Calculated properties

| formula | symmetry | functional | result |
|---|---|---|---|
| Au₂ClI₃Rb₆ | C2/m | r2SCAN+rVV10 | ⟨q_Bader⟩(Rb) 0.82 e; ⟨q_Bader⟩(Au) -0.80 e; ⟨q_Bader⟩(I) -0.81 e; ⟨q_Bader⟩(Cl) -0.86 e |
| Ga₈IrSc₂ | P4/mmm | r²SCAN | ⟨q_Bader⟩(Sc) 1.43 e; ⟨q_Bader⟩(Ir) -1.47 e; ⟨q_Bader⟩(Ga) -0.17 e |
| Ga₂MnO₄ | I4̄ | r2SCAN+U | ⟨q_Bader⟩(Mn) 1.50 e; ⟨q_Bader⟩(Ga) 1.92 e; ⟨q_Bader⟩(O) -1.34 e |
| C9H6O7Sr | P-1 | r2SCAN+rVV10 | ⟨q_Bader⟩(Sr) 1.71 e; ⟨q_Bader⟩(H) 0.37 e; ⟨q_Bader⟩(C) 0.56 e; ⟨q_Bader⟩(O) -1.28 e |
| O₁₂Rb₃U₄ | R3̄m | r2SCAN+U | ⟨q_Bader⟩(Rb) 0.84 e; ⟨q_Bader⟩(U) 2.91 e; ⟨q_Bader⟩(O) -1.18 e |
| NiWZr₂ | P4/mmm | r²SCAN | ⟨q_Bader⟩(Zr) 1.26 e; ⟨q_Bader⟩(W) -1.30 e; ⟨q_Bader⟩(Ni) -1.21 e |
| K₂SSb₂Sc₂ | I4/mmm | r2SCAN+rVV10 | ⟨q_Bader⟩(K) 0.76 e; ⟨q_Bader⟩(Sc) 1.63 e; ⟨q_Bader⟩(Sb) -1.66 e; ⟨q_Bader⟩(S) -1.48 e |
| B₁₀CaO₁₉Pr₂ | C2 | r²SCAN | ⟨q_Bader⟩(Ca) 1.66 e; ⟨q_Bader⟩(Pr) 2.35 e; ⟨q_Bader⟩(B) 2.43 e; ⟨q_Bader⟩(O) -1.61 e |
| Cs2YGaCl6 | P21/c | r2SCAN+rVV10 | ⟨q_Bader⟩(Cs) 0.89 e; ⟨q_Bader⟩(Y) 2.16 e; ⟨q_Bader⟩(Ga) 0.77 e; ⟨q_Bader⟩(Cl) -0.78 e |
| Fe₃Mg₃O₈ | R3̄m | r2SCAN+U | ⟨q_Bader⟩(Mg) 1.75 e; ⟨q_Bader⟩(Fe) 1.88 e; ⟨q_Bader⟩(O) -1.36 e |
| Co₂MgMn | P4/mmm | r²SCAN | ⟨q_Bader⟩(Mg) 1.55 e; ⟨q_Bader⟩(Mn) 0.37 e; ⟨q_Bader⟩(Co) -0.96 e |
| Co₂PSi | P2₁/c | r²SCAN | ⟨q_Bader⟩(Co) -0.16 e; ⟨q_Bader⟩(Si) 0.60 e; ⟨q_Bader⟩(P) -0.29 e |
| Ce₂S₆Ta | P2₁/c | r²SCAN | ⟨q_Bader⟩(Ce) 1.97 e; ⟨q_Bader⟩(Ta) 2.20 e; ⟨q_Bader⟩(S) -1.02 e |
| AsCZr₂ | P6₃/mmc | r²SCAN | ⟨q_Bader⟩(Zr) 1.81 e; ⟨q_Bader⟩(C) -2.16 e; ⟨q_Bader⟩(As) -1.46 e |
| AgAuBr₆Rb₂ | I4/mmm | r2SCAN+rVV10 | ⟨q_Bader⟩(Rb) 0.88 e; ⟨q_Bader⟩(Ag) 0.55 e; ⟨q_Bader⟩(Au) 0.49 e; ⟨q_Bader⟩(Br) -0.47 e |
| Mg₃Sc₁₃ | Amm2 | r²SCAN | ⟨q_Bader⟩(Mg) -0.35 e |
| Na₃Sc₃Se₈Te | R3̄m | r2SCAN+rVV10 | ⟨q_Bader⟩(Na) 0.86 e; ⟨q_Bader⟩(Sc) 1.81 e; ⟨q_Bader⟩(Te) 0.95 e; ⟨q_Bader⟩(Se) -1.12 e |
| Cd₂Na₃NpSe₆ | C2/m | r2SCAN+rVV10 | ⟨q_Bader⟩(Na) 0.85 e; ⟨q_Bader⟩(Cd) 0.91 e; ⟨q_Bader⟩(Np) 1.92 e; ⟨q_Bader⟩(Se) -1.05 e |
| Ba₂Sb₃ | Immm | r2SCAN+rVV10 | ⟨q_Bader⟩(Ba) 1.27 e; ⟨q_Bader⟩(Sb) -0.85 e |
| BrClLiNa | P6₃mc | r2SCAN+rVV10 | ⟨q_Bader⟩(Na) 0.88 e; ⟨q_Bader⟩(Li) 0.90 e; ⟨q_Bader⟩(Br) -0.89 e; ⟨q_Bader⟩(Cl) -0.88 e |
| CrRu₄Ti₅ | P4/mmm | r²SCAN | ⟨q_Bader⟩(Ti) 1.35 e; ⟨q_Bader⟩(Cr) -0.78 e; ⟨q_Bader⟩(Ru) -1.49 e |
| CuSn₆Sr₂ | Amm2 | r²SCAN | ⟨q_Bader⟩(Sr) 1.36 e; ⟨q_Bader⟩(Cu) -0.43 e; ⟨q_Bader⟩(Sn) -0.38 e |
| ordered Hf₀.₅Zr₀.₅Zn₃ | P6̄m2 | r²SCAN | ⟨q_Bader⟩(Hf) 1.41 e; ⟨q_Bader⟩(Zr) 1.39 e; ⟨q_Bader⟩(Zn) -0.47 e |
| C₁₅H₁₀Cl₂O₂ | P1̄ | r2SCAN+rVV10 | ⟨q_Bader⟩(C) 0.11 e; ⟨q_Bader⟩(H) 0.13 e; ⟨q_Bader⟩(O) -1.23 e; ⟨q_Bader⟩(Cl) -0.23 e |
| Be₂EuP₂ | P3̄m1 | r²SCAN | ⟨q_Bader⟩(Eu) 1.34 e; ⟨q_Bader⟩(Be) 1.60 e; ⟨q_Bader⟩(P) -2.27 e |
| Cl₁₀PTa | P1̄ | r2SCAN+rVV10 | ⟨q_Bader⟩(Ta) 2.62 e; ⟨q_Bader⟩(P) 3.00 e; ⟨q_Bader⟩(Cl) -0.56 e |
| S₂Ti | P6₃mc | r2SCAN+rVV10 | ⟨q_Bader⟩(Ti) 1.86 e; ⟨q_Bader⟩(S) -0.93 e |
| La6GeSb5 | C2/m | r2SCAN+rVV10 | ⟨q_Bader⟩(La) 1.57 e; ⟨q_Bader⟩(Ge) -1.67 e; ⟨q_Bader⟩(Sb) -1.55 e |
| CrTa₅W₄ | P4/mmm | r²SCAN | ⟨q_Bader⟩(Ta) 0.62 e; ⟨q_Bader⟩(W) -0.73 e; ⟨q_Bader⟩(Cr) -0.21 e |
| CsSi | I4₁/acd | r²SCAN | ⟨q_Bader⟩(Cs) 0.70 e; ⟨q_Bader⟩(Si) -0.70 e |
| C₉H₄S₄ | C2/c | r2SCAN+rVV10 | ⟨q_Bader⟩(C) -0.16 e; ⟨q_Bader⟩(H) 0.07 e; ⟨q_Bader⟩(S) 0.30 e |
| Ba4GeSb | Pnma | r²SCAN | ⟨q_Bader⟩(Ba) 1.02 e; ⟨q_Bader⟩(Ge) -2.16 e; ⟨q_Bader⟩(Sb) -1.94 e |